We ran DFT-r2SCAN on Hf3Ti7Ga3Sb3 (P-62m, No. 189) and found that its nearest neighbours (Ti–Ti) is 2.56 Å, its nearest neighbours (Ti–Ga) is 2.70 Å, its nearest neighbours (Ti–Sb) is 2.79 Å and its nearest neighbours (Hf–Sb) is 2.81 Å.

We ran DFT-r2SCAN on NpH3 (Cmc21, No. 36) and found that its nearest neighbours (H–H) is 2.14 Å and its nearest neighbours (Np–H) is 2.20 Å.

When La2Zr3Ge4 (P21/c, No. 14) is calculated with DFT-r2SCAN, the nearest neighbours (Zr–Ge) is 2.76 Å and the nearest neighbours (La–Ge) is 3.04 Å.

When La2Pd4Pt3 (Fmmm, No. 69) is calculated with DFT-r2SCAN, the nearest neighbours (Pt–Pt) is 2.65 Å, the nearest neighbours (Pd–Pd) is 2.67 Å and the nearest neighbours (La–Pd) is 3.08 Å.